DFT results

[r2SCAN meta-GGA] PbLaAuSeTe2 (Cmcm): me* = 0.25 mₑ
[GGA-PBEsol] CsKBi2O4 (C2, monoclinic): me* = 0.70 mₑ
[r²SCAN+D3(BJ)] Ag2InGaO4 (R-3m, rhombohedral), (1,1) superlattice: me* = 0.32 mₑ
[r²SCAN+rVV10] Mg5SSe3Te (R3m, rhombohedral): me* = 0.23 mₑ
[HSE06 hybrid DFT] NaAg3ZrS4 (P-43m): me* = 0.37 mₑ
[HSE12] RbNa2Sc3S6 (Cm, monoclinic) (remark: doubtful): me* = 0.79 mₑ
[GGA-PBEsol] scandium niobate (I4_1/amd, tetragonal): me* = 0.96 mₑ
[GGA-PBEsol] KLiBe2As2 (P-3m1, trigonal): me* = 0.43 mₑ
[N12] MgY2SnN4 (I-42m, tetragonal): me* = 0.27 mₑ
[optB86b-vdW+U] MgZnSi2O6 (I222, orthorhombic): me* = 0.49 mₑ
[r2SCAN meta-GGA] InGaB2N4 (Amm2): me* = 0.27 mₑ
[r2SCAN meta-GGA] Sr2CN2ClBr (Cm, monoclinic): me* = 0.46 mₑ
[r²SCAN+D4+SOC] Ag2GaAlSe4 (I-42m, tetragonal): me* = 0.12 mₑ
[HSE06 hybrid DFT] Sr2ZnO2ClBr (I4mm): me* = 0.35 mₑ
[r2SCAN meta-GGA] Rb3YI6 (R-3) (remark: doubtful): me* = 2.66 mₑ
[DFT-LDA] CsRbHfBr6 (I-4, tetragonal) (remark: doubtful): me* = 1.32 mₑ
[r²SCAN+D3(BJ)] ScAgS2 (R-3m): me* = 0.42 mₑ
[rMS-RPBEl] MgBe2F6 (P-31m, trigonal): me* = 0.58 mₑ
[GGA-PBEsol] Sc2O2Se (P-3m1): me* = 0.74 mₑ
[r2SCAN meta-GGA] Cs2CaI2Cl2 (I4/mmm, tetragonal): me* = 0.45 mₑ
[optB88-vdW] PbZn3S4 (P-43m): me* = 0.31 mₑ
[HLE17] ZnGa4As4S (R3m, rhombohedral): me* = 0.06 mₑ
[HSE06 hybrid DFT] RbMg4As3 (P4/mmm, tetragonal): me* = 0.36 mₑ
[r2SCAN meta-GGA] ZnSnBr6 (R-3, rhombohedral): me* = 0.37 mₑ